First-principles data

When MoSi2 (moly disilicide) [I4/mmm] (0.2 at.% excess Mo) is calculated with r2SCAN + dilute-defect thermodynamics (remark: this method missed its lab check on diffusion in compounds; a lower path may exist; may not be converged with the cell's size), the apparent c-axis diffusion activation energy at 300 °C, Si antisite–vacancy complex mechanism, formation plus migration is 19.72 eV, the apparent activation energy for diffusion parallel to c by the Mo interstitial mechanism at 300 °C, formation and migration energies combined is 8.73 eV and the apparent activation energy for diffusion parallel to c by the Si interstitial mechanism at 300 °C, formation and migration energies combined is 9.20 eV.